First-principles data

We ran HSE on Zn6SSe5 (R3) and found that its lattice constant a is 13.83 Å and its lattice constant c is 19.65 Å.
We ran GGA-PBEsol on a sheet of Li2TeI6 and found that its lattice constant a is 7.202 Å and its height between the outermost atoms is 3.385 Å.
When P substituting for N (site 5 of 6) in Zn3Al2Zr3N8 (Cm) (1 in 16) is calculated with r²SCAN, the lattice constant a is 11.36 Å, the lattice constant b is 6.968 Å, the lattice constant c is 5.349 Å, the mean distance from the doped site to its 4 nearest neighbours is 2.275 Å and the change in volume per atom is 2.944 %.
We ran r²SCAN on copper on the gallium site (Cu_Ga) in corundum-type gallium oxide (1 out of 16) and found that its lattice constant a is 4.984 Å, its lattice constant c is 13.44 Å, its mean distance from the doped site to its 6 nearest neighbours is 2.001 Å and its change in volume per atom is -0.051 %.
When SnCs2Cl3Br (I4mm) is calculated with r²SCAN, the lattice constant a is 5.553 Å and the lattice constant c is 17.78 Å.
We ran r²SCAN on sodium on the strontium site (Na_Sr) in Ga4Ir2RuSr (R-3m) (1 out of 4) and found that its lattice constant a is 4.198 Å, its lattice constant c is 27.61 Å, its mean distance from the doped site to its 6 nearest neighbours is 3.139 Å and its change in volume per atom is -0.697 %.
When Ga2TiHf2 (P4/mbm) is calculated with r²SCAN, the lattice constant a is 6.983 Å and the lattice constant c is 3.769 Å.
When MnSrSb2 (P4/nmm) is calculated with r²SCAN (remark: not the ground state), the lattice constant a is 4.430 Å and the lattice constant c is 11.78 Å.